Compound	System	Functional	Remark	Lower bound on log10 of the CoSi2(111):SiO2 uptake-rate ratio at 250 °C	Lower bound on log10 of the CoSi2(111):SiO2 uptake-rate ratio at 350 °C	Upper limit of the common logarithm of the ratio of the uptake rate on the (111) surface of CoSi2 to that on SiO2 at 250 °C	Upper limit of the common logarithm of the ratio of the uptake rate on the (111) surface of CoSi2 to that on SiO2 at 350 °C
bare CoSi2(111), ending in a Si-Co-Si trilayer versus amorphous SiO2 with 4.1 OH per nm²	initial uptake of Mo(CO)6 with no inhibitor, precursor pressure at the surface 10 Pa	transition-state theory on r²SCAN+rVV10 (no better than guessing on published processes)	this method missed its lab check on sticking probabilities; first steps on ideal surfaces, not a film's selectivity; one patch of a glass that a learned potential made; the limits are for a further step that takes 1 s or no time; the slab has a lower form; this approach missed its lab check on selectivity; uptake on CoSi2(111) is rough	6.3	2.8	8.2	6.4